- BiGaO$_{3}$ (space group P2$_{1}$/c): DFT (r2SCAN) mean electron effective mass 1.50 m_e
- Ti3Mn2Al3 (space group Immm): DFT (r2SCAN) plasma frequency 2.22 eV, rms Fermi velocity 2.20 ×10⁵ m/s, resistivity times mean free path 24.0 ×10⁻¹⁶ Ω m², lowest plasma frequency 1.37 eV, highest plasma frequency 2.69 eV, resistivity times mean free path along best axis 17.0 ×10⁻¹⁶ Ω m²
- Al$_{2}$CuPd$_{4}$Y (space group R$\bar{3}$m): DFT (r2SCAN) absorption of a small sphere in water (400 to 700 nm) 28 μm²/μm³, absorption of a small sphere in water (700 to 1350 nm) 3.9 μm²/μm³
- CsF$_{6}$MgNp (space group Imma): r²SCAN+U energy above hull 69 meV/atom, density 5.51 g/cm³
- C26H26Br2CuN6O2S2 (space group P-1): r²SCAN+rVV10 electrons per atom (filled shells, C 2p) 2.6, band centre from the valence band top (filled shells, C 2p) -5.49 eV, electrons per atom (filled shells, O 2p) 4.7, band centre from the valence band top (filled shells, O 2p) -4.98 eV, electrons per atom (filled shells, S 3p) 3.9, band centre from the valence band top (filled shells, S 3p) -2.86 eV
- UNF (space group P4/nmm): hybrid DFT (HSE06) calculated band gap 2.44 eV
- O$_{12}$P$_{4}$V (space group C2/c): r²SCAN+U electron density of states mass 21 m_e, effective density of conduction states at 300 K 2.4e+21 per cm³, distance to the next conduction band of its spin 0.00 eV, hole mass 18 m_e, hole density of states mass 14 m_e, effective density of valence states at 300 K 1.3e+21 per cm³
- Ge$_{2}$Ni$_{4}$Si$_{2}$Y$_{3}$ (space group Immm): DFT (r2SCAN) calculated band gap 0.00 eV